DFT results

[r2SCAN+SOC] Rb2ThS3 [C2/m]: valence-band spin splitting Δv = 0.00 meV, k-linear spin-splitting coefficient of the valence band = 0.00 eV Å, magnitude of the conduction-band spin splitting = 0.00 meV, spin-splitting parameter α of the conduction band = 0.00 eV Å
[DFT-r2SCAN] TlMnTc2O8 [C2/m]: Curie temperature = 85 K, T_ord (mean field) = 138 K, paramagnetic Curie temperature θp = 138 K, total magnon bandwidth W_mag = 33 meV
[r2SCAN+U] CaMnF5 [#15]: bulk elastic modulus = 74 GPa
[DFT-r2SCAN] CoCr2Se3S [#8]: average Co Bader charge = 0.87 e, average Cr Bader charge = 1.28 e, average Se Bader charge = -0.82 e, average S Bader charge = -0.95 e
[r2SCAN+U] BaMg30NiO32 [#123]: average Ba Bader charge = 1.35 e, average Mg Bader charge = 1.74 e, average Ni Bader charge = 1.25 e, average O Bader charge = -1.72 e
[DFT-r2SCAN] Sr2Zn(BO3)2 [C2/m]: heat of formation = -2.8 eV/atom
[r2SCAN+rVV10] Y8CS3 [#166]: log-log slope of magnetic moment versus volume = 1.33, inverse volume compressibility = 63.4 GPa
[DFT-r2SCAN] RuZnSi4 [#140]: nearest-neighbour Si–Si distance = 2.41 Å, nearest-neighbour bond length d(Ru–Zn) = 2.44 Å